Calculated properties

At the HSE06+D3 level, MgMn2O8 (space group P-3m1) (remark: doubtful: it relaxed to a cell whose proportions differ from the given one's by over 8%) shows a calculated E_gap of 3.0 eV.
According to HSE06, ScGa3Al2N6 (space group P2) has a calculated E_gap of 4.2 eV.
According to PBE0, ordered HfMo0.5W0.5O5 (space group Pm) has a calculated E_gap of 2.8 eV.
According to LDA, the ordered In0.5Al0.5P0.25Sb0.75 (010) surface (space group Cm) (4.4 Å slab) has a calculated E_gap of 1.5 eV.
According to evGW@r2SCAN, BiSbIn6S12 (space group Pm) (remark: doubtful: the step to a band edge, which was taken from another method's bands, may not hold here) has a calculated E_gap of 2.6 eV.
At the PBEsol+DMFT level, Mn2PtNi9 (space group P-3m1) shows a calculated E_gap of 0.0 eV.
According to optPBE-vdW, the Y2Cu2Ga (100) surface (space group C2/c) (9.1 Å slab) has a calculated E_gap of 0.0 eV.
According to GGA-PBEsol, MnAl6 (space group Cmcm) has a calculated E_gap of 0.0 eV. When it is measured, the band gap is 0 eV (metallic, no gap).